HfZr4C2N3 (Cm, No. 8), under biaxial strain of -2.4% in the (001) plane by PET-MAD-S 1.6 (machine-learned potential) -> energy relative to the unstrained cell 22.26 meV/atom, mean in-plane stress, positive in tension -12.45 GPa